orthorhombic SrGe2, Ca replacing Sr (9-fold site), 1 out of 8 by PET-OMAD-S (machine-learned potential) → substitution energy 0.11 eV
Th3P4-type Zr3N4, F replacing N, 1 out of 16 by r2SCAN meta-GGA → substitution energy -0.99 eV
Ba2SrGa in P4/mmm, Rb substituting for Ba, 1 in 16 by r2SCAN+SOC (remark: doubtful: it includes the strain energy of another functional's geometry) → substitution energy 0.94 eV
Mg5Pd4Ni in P4/mmm, Co substituting for Pd (next to 8 Mg, 1 Ni and 5 Pd), 1 in 16 by PET-OMat-S (machine-learned potential) (remark: doubtful: it relaxed to a cell whose proportions differ from the given one's by over 8%) → substitution energy 1.96 eV
Sc7Te in Cmcm, Br replacing Te, 1 out of 4 by DFT (PBEsol) (remark: doubtful: it relaxed to a cell whose proportions differ from the given one's by over 8%) → substitution energy 0.48 eV
HfCr3 in C2/m, Ti substituting for Hf (16-fold site), 1 in 9 by r2SCAN meta-GGA → substitution energy 0.02 eV
Cd6S2Se3Te in Cm, As replacing Se (site 2 of 3), 1 out of 9 by HSE06 hybrid DFT (remark: doubtful: it includes the strain energy of another functional's geometry) → substitution energy 2.42 eV
Ba2Se3S in P1, As substituting for Se (site 2 of 3), 1 in 18 by MACE-MPA-0 (machine-learned potential) → substitution energy 0.82 eV
Y4SiPTe2 in P2/m, As replacing Si, 1 out of 4 by HSE06 hybrid DFT → substitution energy -1.74 eV
CaY2Al9 in R-3m, Hf substituting for Ca, 1 in 4 by BLYP (remark: doubtful: it includes the strain energy of another functional's geometry) → substitution energy 1.22 eV
W2TiMoSe8 in Cm, Ta substituting for W (site 2 of 2), 1 in 4 by r2SCAN+D3(BJ)-ATM (remark: doubtful: it includes the strain energy of another functional's geometry) → substitution energy -0.87 eV
Co2Al5 in P6_3/mmc, Zn replacing Co (6-fold site), 1 out of 8 by r2SCAN-L (remark: doubtful: it includes the strain energy of another functional's geometry) → substitution energy 2.62 eV
perovskite CaSnO3, Fe replacing Sn, 1 out of 8 by r2SCAN meta-GGA (remark: doubtful) → substitution energy 1.93 eV
Nb2Pt3S8Se2 in P-3m1, As replacing Se, 1 out of 6 by DFT-LDA (remark: doubtful: it includes the strain energy of another functional's geometry) → substitution energy 0.60 eV
AuBiOS in Cmme, Sn replacing Bi, 1 out of 8 by r2SCAN meta-GGA → substitution energy 0.24 eV
CaZn in R-3m, Ni substituting for Zn, 1 in 14 by HSE06 hybrid DFT → substitution energy 0.25 eV